PBEsol predicts that AgPt2B (#11) (remark: doubtful: it relaxed to a cell whose proportions differ from the given one's by over 8%) has a mean atomic volume of 13.5 Å3/atom.